{"compound": "Pb₄SnS₂Te₃", "space_group": "I4mm", "method": "HSE06", "calculated minimum vertical band gap [eV]": 0.433}
{"compound": "NiPt₂Ti₃Si₃", "space_group": "P3m1", "system": "-1% uniaxial strain along [11-20]", "method": "B3PW91", "calculated minimum vertical band gap [eV]": 2.224}
{"compound": "ZnAg₂SiS₄", "space_group": "Pc", "system": "-1.5% uniaxial strain along [010]", "method": "r²SCAN", "calculated minimum vertical band gap [eV]": 2.355, "experiment": "unstrained ZnAg2SiS4 (Pc): optical gap 3.28 eV"}
{"compound": "C₁₇H₁₀FN₃O₂", "space_group": "P1̄", "system": "at 3 GPa", "method": "r2SCAN+D3(BJ)", "calculated minimum vertical band gap [eV]": 2.360}